{"compound": "(11-20)-oriented ordered Mg0.2Zn0.8S0.6Te0.4 surface", "space_group": "R3m, rhombohedral", "system": "film thickness 8.0 Å", "method": "rev-vdW-DF2", "electron affinity [eV]": 3.84}
{"compound": "AsScSe", "space_group": "Pnma, orthorhombic", "method": "r2SCAN meta-GGA", "energy of formation [eV per atom]": -1.38}
{"compound": "Ga6N2PAs3", "space_group": "P1", "system": "C substituting for N (site 2 of 2), 1 in 4", "method": "DFT (PBEsol)", "substitution energy [eV]": 1.57}
{"compound": "Bi2Te3", "system": "freestanding sheet", "method": "DFT (PBEsol)", "electron affinity [eV]": 4.22}
{"compound": "SnTe8TiZr2", "space_group": "P2/m, monoclinic", "system": "freestanding sheet, 2 layers thick", "method": "r2SCAN+D3(BJ)", "density of states within about 0.2 eV of the Fermi level [states/eV per atom]": 0.261}
{"compound": "Nb2O3", "space_group": "C2/c, monoclinic", "method": "PBEsol+DMFT", "largest lasting moment of a d shell in the paramagnet [μB]": 0.051, "largest instantaneous moment of a d shell [μB]": 1.507, "mass enhancement of the quasiparticles": 1.099}
{"compound": "Ag2Ba2InS2Se4Y", "space_group": "C2/m, monoclinic", "method": "DFT (PBEsol)", "mean electron mass [electron masses]": 0.18}
{"compound": "Se2W", "system": "freestanding sheet", "method": "DFT-LDA", "electron affinity [eV]": 3.69}
{"compound": "CuLaSe3Sr", "space_group": "P21/m, monoclinic", "method": "SG4", "remark": "doubtful: it includes the strain energy of another functional's geometry", "energy of formation [eV per atom]": -1.53}
{"compound": "B2O6PtSr", "space_group": "R-3, rhombohedral", "system": "Ge_B center, x_Ge = 7.14%", "method": "r2SCAN+D3(BJ)", "calculated widest gap near the Fermi level [eV]": 2.226, "calculated gap between filled and empty levels [eV]": 0.000}
{"compound": "Al3Pt2Ru2Ti", "space_group": "P4mm, tetragonal", "method": "r2SCAN meta-GGA", "density of states within about 0.4 eV of the Fermi level [states/eV per atom]": 0.304}
{"compound": "(001)-oriented GeRuSi surface", "space_group": "P4/nmm, tetragonal", "system": "film thickness 21.5 Å", "method": "r2SCAN+SOC", "density of states within about 0.2 eV of the Fermi level [states/eV per atom]": 0.324}
{"compound": "Ge3NbSiTi", "space_group": "C2, monoclinic", "system": "neutral V_Ge center (next to 3 Ge, 3 Nb, 2 Si and 2 Ti), vs. pure elements, 36 atoms/cell", "method": "r2SCAN meta-GGA", "defect formation energy [eV]": 1.53}
{"compound": "Ag3Cu4", "space_group": "I4mm, tetragonal", "method": "PET-MAD-S 1.6 (machine-learned potential)", "bulk modulus [GPa]": 111}
{"compound": "(010)-oriented Ge4HfSc surface", "space_group": "Amm2, orthorhombic", "system": "film thickness 5.7 Å", "method": "HSE06 hybrid DFT", "calculated band gap [eV]": 0.00}
{"compound": "As2Se3", "system": "freestanding sheet", "method": "HSE06 hybrid DFT", "ionization potential [eV]": 5.44}
{"compound": "HfSTe", "space_group": "P2/m", "system": "sheet, 1 layer", "method": "DFT-LDA", "calculated band gap [eV]": 0.00}
{"compound": "(100)-oriented AlFrPo2 surface", "space_group": "C2/c, monoclinic", "system": "film thickness 11.2 Å", "method": "DFT (PBEsol)", "electron affinity [eV]": 2.93}
{"compound": "LuVO4", "space_group": "C2/c", "system": "Sb substituting for V, 1 in 4", "method": "r2SCAN meta-GGA", "calculated widest gap near the Fermi level [eV]": 3.082, "calculated gap between filled and empty levels [eV]": 3.082, "lab value": "undoped LuVO4 (I41/amd): band gap = 3.8 eV (single crystal)"}
{"compound": "Pt8Sb", "space_group": "I4/mmm, tetragonal", "method": "OFR2", "calculated band gap [eV]": 0.00}
{"compound": "Nb2TiV", "space_group": "F-43m, cubic", "method": "r2SCAN meta-GGA", "remark": "doubtful: a missing or small moment may come from starting with too little spin, or none", "mean Fermi velocity [10⁵ m/s]": 3.589}
{"compound": "S3Sn2", "system": "freestanding sheet", "method": "r2SCAN meta-GGA", "ionization potential [eV]": 5.91}
{"compound": "LaNi4Si", "space_group": "Cmmm", "system": "neutral Si vacancy, 36-atom cell, from the pure elements", "method": "r2SCAN+SOC", "defect formation energy [eV]": 3.22}
{"compound": "(100)-oriented Si2VZr2 surface", "space_group": "P4/mbm, tetragonal", "system": "film thickness 9.9 Å", "method": "SOGGA", "work function [eV]": 3.71}